Simulation summary

rev-vdW-DF2 on r2SCAN+rVV10 geometries run on Al2O3 (amorphous), reaction Al-O + H2O → Al-OH + H-O of one molecule with one Al-O bond, single typical site: bond length 1.79 Å, Al under attack with 4 O neighbors, departing O with 3 Al neighbors and angles to the bond of 125° and 134° (remark: barely checked against measurements; a learned potential made the glass; other bonds change too; probably about 0.2 eV too low, to judge by coupled cluster on molecules; the search is unsure in glasses with a metal; includes the molecule's move from another atom, where it may react more easily; the attacked bond doesn't fully break) finished: transition-state energy above the molecule's lowest state beside the bond = 2.01 eV
RPBE//r2SCAN+rVV10 run on H-covered In0.5Ga0.5P(001)-2×2, reaction SiH4(g) + H* → SiH3* + H2(g) (exchange with a surface group; the molecule's H atom bonds to the surface group's H atom, and the rest of the molecule stays on the surface) at a surface P atom, a single H on every dimer, surface cell of 1.28 nm² (remark: not checked against measurements; one random arrangement of the alloy) finished: energy barrier measured from the adsorbed state = 1.67 eV, transition-state energy relative to the separated reactants = 1.82 eV, reverse activation barrier measured from the adsorbed final state = 1.40 eV, max(Ej − Ei) over all states i and later states j of the reaction path, including the desorbed state = 1.82 eV
r2SCAN+rVV10 run on Cl-covered Si(001)-2×1, strained by −1.5% in its plane, reaction GeH4(g) + Cl* → H* + GeH3Cl(g) (exchange with a surface group; the two bonds swap partners) at a surface Si atom, 2.29 nm² slab cell (remark: not checked against measurements) finished: energy barrier measured from the adsorbed state = 1.70 eV, transition-state energy relative to the separated reactants = 1.57 eV, reverse activation barrier measured from the adsorbed final state = 1.21 eV
r2SCAN+rVV10 run on amorphous Ta2O5 surface bearing 4.7 OH groups per nm², reaction O-H* + HfCl4 → O-HfCl3* + HCl, lateral cell area: 1.27 nm² (remark: this method missed its lab check on barriers; a lower path may exist; one patch of a glass that a learned potential made; the slab has a lower form) finished: reaction barrier from the adsorbed state = 0.83 eV, transition-state energy relative to the separated reactants = -1.38 eV